We ran PBEsol on CoPt₂ (space group I4/mmm) (using the CoCu₂ cell parameters) and found that its net magnetic moment is 0.66 μB/atom.
When KLi₂AcBi₂ (space group P-3m1) is calculated with TASK, the mean electron effective mass is 0.61 m_e.
When Co₄Ni (space group Immm) (+1.6% equibiaxial strain in (100)) is calculated with EAM (force field), the volume is 11.9 Å³/atom.
We ran GW (G0W0@r²SCAN) on GeI₃ (space group R-3) (+1.5% equibiaxial strain in (10-10)) and found that its calculated band gap is 3.98 eV.
We ran M06-SX on Nb₃TiSi₂Sn₂ (space group P-3m1) (ordered, space group P-3m1, 20% unlike pairs) (remark: doubtful: it includes the strain energy of another functional's geometry) and found that its energy relative to the P3m1 order is -0.504 meV/atom.
We ran RPA@r²SCAN on V₅RhSi₂ (space group P-4m2) and found that its formation energy is -0.54 eV/atom.
We ran HSE06+D3(BJ) on C₈H₁₄O₄ (space group P1) (pressure: 2 GPa) and found that its calculated smallest direct gap is 6.868 eV.
When V2FeC2 (space group Cmc21) is calculated with SevenNet-l3i5 (machine-learned potential), the shear modulus (Hill average) is 86.20 GPa, the Young's modulus (Hill average) is 230.3 GPa, the Poisson's ratio (Hill average) is 0.336, the longitudinal speed of sound in a polycrystal is 7.338 km/s, the transverse speed of sound in a polycrystal is 3.649 km/s and the elastic Debye temperature is 579.2 K.
When Zr₃Rh₂Ga₄ (space group P-6) (pressure: 4 GPa) is calculated with r²SCAN+SOC, the calculated band gap is 0.00 eV.
We ran G0W0+BSE on orthorhombic-II HfO₂ (uniaxial [010] strain of +2%, laterally clamped) and found that its reflectance at 589 nm is 15.98 % and its refractive index at 589 nm is 2.332. In experiments on unstrained HfO2 (phase not stated), the refractive index is 1.95 (infrared).
We ran PBEsol on a two-dimensional structure of TiSn₂Se₆ (in-plane ε_xx = ε_yy = +4%) and found that its work function is 5.90 eV.
We ran r2SCAN on MgGa (space group C2/m) and found that its lattice constant a is 10.42 Å, its lattice constant b is 3.157 Å, its lattice constant c is 4.823 Å, its density is 4.132 g/cm³, its mean distance to the nearest neighbour is 2.845 Å and its β of the conventional cell is 107.7 °.
When LiAlO₂ (space group I-42d) is calculated with r2SCAN, the calculated smallest direct gap is 6.175 eV.
When Fe₆In₂SnSb (space group P-6m2) (spin polarization neglected) is calculated with r2SCAN, the volume is 15.2 Å³/atom.
When Ta₂MoS₂Se₄ (space group P3m1) is calculated with TPSS, the density of states within about 0.2 eV of the Fermi level is 0.531 states/eV per atom.
When Ca₃N₂ (space group R-3c) is calculated with r2SCAN, the volume is 18.2 Å³/atom.